Computed values

HSE06+D3 predicts that monoclinic C2H6Hg (space group P2_1/c) (remark: doubtful) has a hole mass (harmonic mean over directions) of 2.195 m_e. r2SCAN meta-GGA predicts that monoclinic MgBi2O4 (space group C2/m) (on the lattice of CdBi2O4) (remark: doubtful) has a hole mass (harmonic mean over directions) of 1.301 m_e. r²SCAN+D3(BJ) predicts that orthorhombic ordered W0.25Mo0.75S1.5Se0.5 (space group Imm2) (+5.4% shear strain between [001] and [100]) has a hole mass (harmonic mean over directions) of 0.757 m_e, an energy relative to the unstrained cell of 14.35 meV/atom and a shear stress of 4.568 GPa. HSE06 hybrid DFT predicts that Ba2TlNbO6 (space group R-3) (+1.6% uniaxial strain along [0001], other dimensions held) (remark: doubtful) has a hole mass (harmonic mean over directions) of 0.682 m_e. r2SCAN meta-GGA gives tetragonal ordered Ga0.2Al0.8N (space group I4/m) (-1.5% uniaxial strain along [100]) a hole mass (harmonic mean over directions) of 0.608 m_e, an energy relative to the unstrained cell of 2.548 meV/atom and a uniaxial stress, positive in tension of -6.391 GPa. r2SCAN meta-GGA predicts that tetragonal ordered Hf0.75Zr0.25O2 (space group P-4m2) (remark: doubtful) has a hole mass (harmonic mean over directions) of 1.251 m_e. r2SCAN meta-GGA gives GdY3Al4O12 (space group Pm) (on the lattice of GdY3Sc4O12) a hole mass (harmonic mean over directions) of 1.224 m_e and a largest spin moment on one atom of 6.949 μB. rev-vdW-DF2 gives monoclinic C2HgN2Te2 (space group C2/m) (remark: doubtful) a hole mass (harmonic mean over directions) of 0.780 m_e. GGA-PBEsol predicts that zinc-blende BeSe (space group F-43m) (-3% biaxial strain in the (111) plane) has a hole mass (harmonic mean over directions) of 0.344 m_e, an energy relative to the unstrained cell of 19.49 meV/atom and a mean in-plane stress, positive in tension of -6.380 GPa. rVV10 predicts that C2H3N5O2 (space group P212121) (remark: doubtful) has a hole mass (harmonic mean over directions) of 5.011 m_e. LAK predicts that trigonal Sn2BO3Br (space group P321) has a hole mass (harmonic mean over directions) of 1.155 m_e. rev-vdW-DF2 predicts that GeBr3 (space group R-3) (on the lattice of GeI3) has a hole mass (harmonic mean over directions) of 2.410 m_e. mBJ gives Cd2ZnSSe2 (space group Cmc21) (-2.4% uniaxial strain along [100]) a hole mass (harmonic mean over directions) of 0.512 m_e. GLLB-SC predicts that monoclinic C6H6N2O4S (space group Cc) (at 1.5 GPa) (remark: doubtful) has a hole mass (harmonic mean over directions) of 2.749 m_e. HLE16 predicts that Ga4AlAsP4 (space group Imm2) has a hole mass (harmonic mean over directions) of 0.311 m_e. OFR2 gives triclinic C23H12F3NO6S4 (space group P-1) a hole mass (harmonic mean over directions) of 5.742 m_e.